{"formula": "amorphous InGaZnO₄", "case": "O atom (bonded to 1 In, 1 Ga and 2 Zn; to 1 In, 1 Ga and 1 Zn without the defect; 3.92 Å from the defect) at interstitial H (charge +1; as a hydroxyl; nearest metals Zn at 2.2 Å, In at 2.6 Å, Ga at 2.7 Å, In at 2.8 Å and Ga at 2.9 Å)", "xc": "LAK on r2SCAN geometries", "remark": "such values missed their lab check; a learned potential made the glass", "quadrupole coupling C_Q of ¹⁷O [MHz]": 2.81}